Calculated properties

[SG4] Al3B3As4Sb2 (P3m1), -0.75% biaxial strain in the (0001) plane: mean atomic volume = 19 A^3/atom
[DFT (PBEsol)] BeCdZn₂Te₄ (R3m): mean atomic volume = 28 A^3/atom
[PET-OMAD-S (machine-learned potential)] Ga3AlAs2Bi2 (Cmm2): mean atomic volume = 27 A^3/atom
[DFT (r2SCAN)] GeSnS₄ (I4̄): mean atomic volume = 26 A^3/atom